When La1 Li2 Lu1 Te4 (space group P2/m, monoclinic) is calculated with mTASK, the harmonic mean of the directional hole effective masses is 0.653 mₑ. We ran r2SCAN on In1 Lu7 O12 (space group Pm, monoclinic) (remark: doubtful) and found that its harmonic mean of the directional hole effective masses is 2.281 mₑ. We ran SCAN+rVV10 on LiYTe2 (space group P-3m1) and found that its harmonic mean of the directional hole effective masses is 0.339 mₑ. We ran TASK on Cd1 Ga2 Hf1 O6 (space group P-3m1, trigonal) (remark: doubtful) and found that its harmonic mean of the directional hole effective masses is 2.136 mₑ. We ran TASK on Al4 Ge1 O8 (space group C2/m, monoclinic) and found that its harmonic mean of the directional hole effective masses is 4.687 mₑ. When Pb2 S1 Sn1 Te2 (space group P3m1, trigonal) is calculated with vdW-DF3-opt2 (remark: doubtful), the harmonic mean of the directional hole effective masses is 0.086 mₑ. When As2 Ga4 P1 Sb1 (space group I-4, tetragonal) is calculated with r2SCAN, the harmonic mean of the directional hole effective masses is 0.134 mₑ. When Al5 As3 P2 (space group R3m, rhombohedral) is calculated with WC, the harmonic mean of the directional hole effective masses is 0.285 mₑ. We ran PBEsol on Al2 As2 B1 P1 (space group I-4m2, tetragonal) and found that its harmonic mean of the directional hole effective masses is 0.258 mₑ, its Voigt–Reuss–Hill shear modulus is 53.63 GPa, its Hill Young's modulus EH is 134.7 GPa, its single-crystal elastic constant C11 is 170.6 GPa and its single-crystal elastic constant C12 is 31.95 GPa. We ran LDA on Cl2 Mg2 Se1 (space group P-3m1, trigonal) and found that its harmonic mean of the directional hole effective masses is 0.479 mₑ. When Se1 Te1 Zn2 (space group Cm, monoclinic) is calculated with HSE12, the harmonic mean of the directional hole effective masses is 0.394 mₑ, the Voigt–Reuss–Hill shear modulus is 10.16 GPa, the Hill Young's modulus EH is 27.96 GPa, the highest Γ-point phonon frequency of the simulation cell is 234.1 cm-1, the ν (Hill average) is 0.376 and the polycrystalline P-wave velocity is 3.347 km/s. When As1 Ba1 Ca1 Li2 Sb1 (space group C2/m, monoclinic) is calculated with SCAN+rVV10, the harmonic mean of the directional hole effective masses is 0.210 mₑ.